Simulation summary

r²SCAN+rVV10 predicts that octafluorocyclobutane adsorbed on bare Si0.5Ge0.5(100), with buckled dimers (p(2×2)) (coverage 0.82 per nm², intact) (remark: one random arrangement of the alloy) has a substrate deformation energy E_def,sub of 0.00 eV, an E_def(adsorbate) of 0.00 eV, an interaction energy of adsorbate and substrate frozen in their adsorbed geometries of -0.42 eV and a nonlocal dispersion contribution to the adsorption energy of -0.31 eV.